crystal	space group	system	theory	remark	result
RhLaGe$_3$	No. 107	ε$_{biax}$ = +1.5% in the (110) plane	optB88-vdW	-	density of states within about 0.2 eV of the Fermi energy 0.321 states/eV per atom; strain energy 4.365 meV per atom; ⟨σ$_∥$⟩ (tension positive) 2.184 GPa
NbTaHf$_2$C$_4$	No. 12	sheared by +3.38% between the [010] and [100] axes	PBE	-	density of states within about 0.4 eV of the Fermi energy 0.294 states/eV per atom; strain energy 8.960 meV per atom; shear stress 7.206 GPa
Cd$_3$S$_2$Se	No. 156	ε$_{biax}$ = -2% in the (10$\bar{1}$0) plane	PBE+D3(BJ)	-	calculated energy gap 1.00 eV
ordered Ge$_{0.125}$Sn$_{0.875}$	No. 215	uniaxial [110] strain of -0.8%	PBEsol	-	calculated energy gap 0.00 eV
defect chalcopyrite CdAl2Te4	I-4	-1.5% biaxial strain in the (001) plane	r2SCAN+rVV10	-	m$_e$* 0.30 m_0
BaSrF2Cl2	Imma	+1% uniaxial strain along [010]	PBE+D3(BJ)	-	m$_e$* 0.56 m_0
Ga2AlAs2Sb	Imm2	-1.5% uniaxial strain along [100]	r2SCAN	-	calculated energy gap 0.79 eV
ZnMg$_3$S$_3$Se	No. 25	-	GLLB-SC	doubtful	harmonic average of the effective mass of holes over crystal directions 0.725 m_0
AlTi$_4$N$_3$	No. 194	uniaxial [0001] strain of -1.5%	PBEsol	-	strain energy 2.599 meV per atom; uniaxial stress σ (positive in tension) -5.049 GPa
Ni$_2$Mn$_2$N	No. 65	-	PBEsol	doubtful: it includes the strain energy of another functional's geometry	formation energy -0.13 eV/atom
C15 MgZn2	Fd-3m	-3% biaxial strain in the (001) plane, other dimensions held	PBEsol	doubtful	strain energy 18.82 meV per atom
Mo$_2$ZnCdO$_8$	No. 3	ε$_{biax}$ = +0.8% in the (100) plane	PBEsol	-	lattice parameter a 4.794 Å; unit-cell parameter b 5.887 Å; unit-cell parameter c 4.978 Å; volumetric mass density 5.882 g/cm³; average nearest-neighbor distance 1.870 Å; min. Zn–1NN distance 2.007 Å
SnTiZr$_2$Te$_8$	No. 10	uniaxial [100] strain of +1%	LDA	-	cell volume per atom 29.1 Å^3/atom
CrCTe	Pmn21	+1% biaxial strain in the (010) plane	LDA	-	magnetic moment per atom 0.72 μ_B/atom
GaCaGeH	No. 156	-	PBE	-	harmonic average of the effective mass of holes over crystal directions 0.141 m_0
Fe3Co2Ni	P4/mmm	+1% biaxial strain in the (100) plane	PBE	-	unit-cell parameter c 8.445 Å; volumetric mass density 8.184 g/cm³; average nearest-neighbor distance 2.468 Å; min. Ni–1NN distance 2.476 Å; maximum distance from Ni to its first-shell neighbors 2.912 Å; lattice strain Δd/d$_0$ of the (100) planes -1.548 %